First-principles data

HSE06-D3(BJ)//r2SCAN+rVV10 with a ωB97M-V cluster correction gives the etch step (*Si)2(*SiCl)SiCl + H2O(g) → (*Si)2SiCl(OH) + *SiHCl (H2O breaking the Si-Si dimer bond) on (2×1) Si(100) with one chlorine atom chemisorbed on each atom of the surface dimers (1.18 nm² surface cell) (remark: r2SCAN+rVV10 missed its lab check on barriers) an energy barrier from the adsorbed reactants to the transition state of 1.41 eV, a transition-state energy relative to the separated reactants of 1.28 eV, a reverse barrier height of 1.60 eV and a largest energy rise from any state to a later one on the reaction profile (overall barrier) of 1.41 eV.
RPBE//r2SCAN+rVV10 gives the reaction C4H10O3P* → C4H10O2P* + O* at a full inhibitor layer of butylphosphonic acid (bound by BuPO3H2 → PC4H10O3* + ½ H2; 5.9 per nm²) on clean (110) surface of molybdenum (1.54 nm² supercell) (remark: r2SCAN+rVV10 missed its lab check on layers' densities and losses; a structure isn't fully relaxed; other bonds change too) an activation barrier of 1.45 eV.
optB88-vdW//r2SCAN+rVV10 gives the reaction Et2S → C4H9S* + H* (by C-H scission; Et2S = diethyl sulfide) on clean (111) surface of copper (0.88 nm² supercell) (remark: r2SCAN+rVV10 missed its lab check on barriers) an Ea from the adsorbed state of 1.53 eV and a transition-state energy relative to the separated reactants of 0.55 eV.
r2SCAN+rVV10 predicts that the etch step (*O)SiF3 + HCl(g) → *OH + SiClF3(g) (HCl breaking the last Si-O back bond; once the site has reacted with 2 HF) on α-cristobalite SiO2(101) with 4.9 F per nm² (1.63 nm² cell) (remark: this method missed its lab check on barriers) has an energy barrier from the adsorbed reactants to the transition state of 1.37 eV, a transition-state energy relative to the separated reactants of 1.08 eV, a backward activation energy Ea,b (adsorbed products as reference) of 1.04 eV and an overall activation energy (maximum energy rise from any state to any later state, desorption included) of 1.37 eV.
RPBE//r2SCAN+rVV10 predicts that the etch step (*Ge)(*GeH)(*Si)Si(OH) + H2O(g) + H2O(g) → (*GeH)(*Si)Si(OH)2 + *GeH + H2O(g) (H2O breaking the Si-Ge back bond, with a second H2O as the proton's relay) on Si0.5Ge0.5(100), with OH on each dimer's Si and H on its Ge, on alternate sides of the row (at the Si that starts bonded to O at 1.66, Si at 2.36, Ge at 2.39 and Ge at 2.47 Å, whose 2.39 Å bond breaks, 1.22 nm² cell) (remark: r2SCAN+rVV10 missed its lab check on barriers; a higher saddle may lie on the way; a lower path may exist; one random arrangement of the alloy) has an energy barrier from the adsorbed reactants to the transition state of 2.02 eV, a transition-state energy relative to the separated reactants of 1.43 eV and a backward activation energy Ea,b (adsorbed products as reference) of 1.38 eV.
rev-vdW-DF2//r2SCAN+rVV10 predicts that the reaction SiH2* → SiH* + H* (decomposition of an adsorbed fragment; the group's H moves to a surface Ge atom that is two bonds from its site) bridging the two atoms of one dimer (Ge and Ge) on otherwise clean Ge(001)-2×1 under −1.5% in-plane strain (2.48 nm² surface cell) (remark: r2SCAN+rVV10 missed its lab check on barriers) has an activation energy of 1.15 eV and an activation energy of the reverse reaction of 0.90 eV.
ωB97M-V//r2SCAN+rVV10 predicts that the reaction O-GaEt2* + H2O → O-GaEt(OH)* + C2H6 (co-reactant's ligand exchange; following O-H* + GaEt3 → O-GaEt2* + C2H6; the grafted Ga is bonded to one O and one OH of the surface) on hydroxyl-terminated β-Ga2O3(010), 5.8 terminal OH and 5.8 bridging OH per nm² (1.37 nm² surface cell) (remark: r2SCAN+rVV10 missed its lab check on barriers; a higher saddle may lie on the way; a lower path may exist; the barrier may be largely the molecule's release from another site) has an activation barrier from the adsorbed state of 1.56 eV, a transition-state energy relative to the separated reactants of 0.69 eV and an energy barrier of the reverse surface reaction, from adsorbed products of 2.03 eV.
r2SCAN+rVV10 gives the reaction Al(CH3)3(g) → Al(CH3)2* + CH3* (dissociative adsorption) at the two atoms of one dimer (bare As and bare As) on bare (001) face of GaAs with the β-type centered (4×4) reconstruction (central dimer of the block, 1.28 nm² surface cell) (remark: this method missed its lab check on barriers) an activation barrier from the adsorbed state of 1.40 eV, a transition-state energy relative to the separated reactants of 0.75 eV, an activation energy of the reverse reaction of 1.88 eV and a maximum uphill energy along the reaction pathway, from any state to any later one of 1.40 eV.
rev-vdW-DF2//r2SCAN+rVV10 gives the reaction C3H8(g) → CH(CH3)2* + H* (dissociative adsorption; CH(CH3)2 goes to the Ga atom and H to the N atom) at two bonded surface atoms (bare Ga and bare N) on GaN(10-10) clean surface (1.32 nm² surface cell) (remark: r2SCAN+rVV10 missed its lab check on barriers) an activation barrier from the adsorbed state of 1.16 eV, a transition-state energy relative to the separated reactants of 0.76 eV, an activation energy of the reverse reaction of 2.34 eV and a maximum uphill energy along the reaction pathway, from any state to any later one of 1.16 eV.
r2SCAN+rVV10 predicts that the reaction O-H* + RuCp2 → O-Ru(C5H5)* + CpH (RuCp2 = bis(cyclopentadienyl)ruthenium) on amorphous HfO2 surface with an OH density of 6.7 nm⁻² (1.19 nm² supercell) (remark: this method missed its lab check on barriers; one patch of a glass that a learned potential made) has an Ea from the adsorbed state of 2.12 eV and a transition-state energy relative to the separated reactants of 1.04 eV.
ωB97M-V//r2SCAN+rVV10 with a CCSD(T) cluster correction predicts that the reaction SiH3(g) + H* → SiH4(g) (abstraction by a radical) at a surface C atom at a step's edge on hydrogen-terminated 4H-SiC (0001) with bilayer-height steps (2.62 nm² surface cell) (remark: r2SCAN+rVV10 missed its lab check on barriers; a barrierless path may exist) has an activation barrier from the adsorbed state of 0.80 eV, a transition-state energy relative to the separated reactants of 0.56 eV, an energy barrier of the reverse surface reaction, from adsorbed products of 0.31 eV and an overall activation energy, largest rise from any state to a later one, with desorption included of 0.80 eV.
r2SCAN+rVV10 predicts that the reaction O-H* + HfCp(OMe)3 → O-Hf(OMe)3* + CpH (HfCp(OMe)3 = (cyclopentadienyl)trimethoxohafnium) on beta-Si3N4 (0001) with 6.0 OH and 6.0 NH groups per nm² (1.50 nm² supercell) (remark: this method missed its lab check on barriers; a higher saddle may lie on the way; the slab has a lower form) has an Ea from the adsorbed state of 1.08 eV and a transition-state energy relative to the separated reactants of -0.18 eV.
RPBE//r2SCAN+rVV10 predicts that the etch step *WCl4 + *Cl → WCl5(g) (the W is an adatom, and takes Cl from the terrace) on W(110) + 5.3 Cl nm⁻² (terrace) (1.13 nm² surface cell) (remark: not checked against measurements; a higher saddle may lie on the way) has an activation energy of 0.46 eV and a transition-state energy relative to the adsorbed products of 0.19 eV.